| compound | space group | theory | result |
|---|---|---|---|
| cubic PdInGe | F-43m, #216 | r²SCAN | reflectance (450 nm) 72 %; reflectance (550 nm) 60 %; reflectance (633 nm) 52 %; reflectance (650 nm) 51 % |
| Hf3Zr2Bi2 | C2/m | r²SCAN | mean Bader basin volume (Hf) 21.0 Å³; mean Bader basin volume (Zr) 19.5 Å³; mean Bader basin volume (Bi) 31.6 Å³ |